compound; case; method; remark; soft-mode frequency (E ∥ a) [cm-1]; soft-mode frequency ω_s in the b direction [cm-1]; frequency of the c-polarised soft phonon [cm-1]; soft-mode dielectric strength normalised to the sum over all polar phonons (E ∥ a); soft-mode fraction of the ionic dielectric constant along b; soft-mode fraction of the ionic dielectric tensor component ε_ion,cc
Ruddlesden-Popper Sr4Ti3O10 with 2 Sr replaced by La and 2 Ti replaced by Sc per 2 formula units; lowest-energy ordering found, stress-free, space group P1, RP reference cell with a ≤ b; r2SCAN+rVV10; "this method missed its lab check; the Ruddlesden-Popper cell can't hold tilts that may lower it; the cell is polar, so this may be a frozen ferroelectric's response"; 107; 126; 196; 0.22; 0.27; 0.15
perovskite-phase NaTaO3; epitaxial (111) film, -2% in-plane biaxial strain, P21/c symmetry, axes a_pc ≤ b_pc ≤ c_pc; DFT-PBEsol; "the same calculation in r2SCAN+rVV10 missed its lab check; r2SCAN+rVV10 missed a lab check of how strain shifts anatase's soft mode; the soft mode is very sensitive to the pseudopotentials"; 96; 96; 96; 0.14; 0.48; 0.48
perovskite SrTiO3 with 1 In for Ti and 1 Nb for Ti in 8 formula units; lowest arrangement found, stress-free, space group P1, pseudocubic axes a ≤ b ≤ c; r2SCAN+rVV10; "this method missed its lab check; the cell is polar, so this may be a frozen ferroelectric's response; omits the quantum motion that keeps real SrTiO3 non-polar"; 46; 153; 75; 0.11; 0.18; 0.13
Bi/Na-substituted BaTiO3 in the perovskite structure (1 Ba-site Bi and 1 Ba-site Na per 8 f.u.); zero-stress geometry in P4mm, lowest-energy atomic arrangement found, axes chosen so that a_pc ≤ b_pc ≤ c_pc; DFT (LDA); "the same calculation in r2SCAN+rVV10 missed its lab check; functionals give different space groups; the cell is polar, so this may be a frozen ferroelectric's response"; 50; 50; 176; 0.67; 0.67; 0.24
perovskite BaZrO3 with 1 Bi for Ba and 1 Li for Ba in 8 formula units; lowest arrangement found, stress-free, space group P4mm, pseudocubic axes a ≤ b ≤ c; DFT-PBEsol; "the same calculation in r2SCAN+rVV10 missed its lab check; the cell is polar, so this may be a frozen ferroelectric's response"; 108; 108; 76; 0.11; 0.11; 0.13
perovskite-type BaTiO3/CaTiO3 superlattice with (110) interfaces; 1 and 1 cation planes in turn, stress-free, space group Amm2, pseudocubic axes a ≤ b; r2SCAN+rVV10; "this method missed its lab check; functionals give different forms of the perovskite cell; the cell is polar, so this may be a frozen ferroelectric's response"; 222; 199; 228; 0.47; 0.56; 0.78
rutile TiO2 codoped with 1 Gd_Ti and 1 F_O per 16 f.u.; lowest-energy configuration in the search, zero-stress geometry, symmetry Cm, a ≤ b along the parent rutile axes; r2SCAN+rVV10; "this method missed its lab check; the rutile cell can't hold a distortion that may lower it; the cell is polar, so this may be a frozen ferroelectric's response; undoped rutile TiO2 comes out much too soft"; 83; 83; 65; 0.16; 0.14; 0.39
Zn-alloyed rock-salt CaO containing 2 Zn in place of Ca per 16 formula units; one quasi-random cell, stress-free, space group Fmm2, pseudocubic axes a ≤ b ≤ c; r2SCAN+rVV10; "this method missed its lab check; functionals disagree on whether it's polar"; 76; 39; 39; 0.56; 0.59; 0.59